Simulation summary

PtAl2 in Fm-3m, fluorite-type structure, in tension along [211], other stresses relaxed; DFT (r2SCAN); transverse strain ε⊥ orthogonal to [01-1] and the load under an applied tensile strain of 1%: -0.3 %; transverse strain ε⊥ orthogonal to [01-1] and the load under an applied tensile strain of 2.5%: -0.6 %; transverse strain ε⊥ orthogonal to [01-1] and the load under an applied tensile strain of 5%: -0.9 %; transverse strain ε⊥ orthogonal to [01-1] and the load under an applied tensile strain of 6.2%: -0.6 %
elemental ruthenium in P63/mmc, ordered alloy formed by replacing 1 out of every 16 Ru atoms with Ni, charge-neutral Ru15Ni cell with P-6m2 symmetry, under [0001] uniaxial tensile stress, remaining stresses zero; DFT (r2SCAN) (remark: run without spin, though a magnetic state lies lower at the highest stress); transverse strain ε⊥ orthogonal to [2-1-10] and the load under an applied tensile strain of 10.8%: -2.0 %; transverse strain ε⊥ orthogonal to [2-1-10] and the load under an applied tensile strain of 12.5%: -2.4 %; transverse strain ε⊥ orthogonal to [2-1-10] and the load under an applied tensile strain of 15%: -2.8 %
TiN in Fm-3m, ordered alloy with Fe on 1 of 8 Ti sites, neutral Ti7FeN8 cell of symmetry Fm-3m, in tension along [100], other stresses relaxed; DFT (r2SCAN); transverse strain ε⊥ orthogonal to [010] and the load under an applied tensile strain of 15%: -2.2 %; transverse strain ε⊥ orthogonal to [010] and the load under an applied tensile strain of 17.5%: -2.5 %; transverse strain ε⊥ orthogonal to [010] and the load under an applied tensile strain of 20%: -2.9 %
indium monophosphide in F-43m, ordered alloy formed by replacing 1 out of every 8 In atoms with Y, charge-neutral In7YP8 cell with F-43m symmetry, under [111] uniaxial tensile stress, remaining stresses zero; DFT (r2SCAN); transverse strain ε⊥ orthogonal to [1-10] and the load under an applied tensile strain of 1%: -0.3 %; transverse strain ε⊥ orthogonal to [1-10] and the load under an applied tensile strain of 2.5%: -0.7 %; transverse strain ε⊥ orthogonal to [1-10] and the load under an applied tensile strain of 5%: -1.3 %; transverse strain ε⊥ orthogonal to [1-10] and the load under an applied tensile strain of 7.5%: -1.8 %; transverse strain ε⊥ orthogonal to [1-10] and the load under an applied tensile strain of 10%: -2.2 %; transverse strain ε⊥ orthogonal to [1-10] and the load under an applied tensile strain of 12.5%: -2.6 %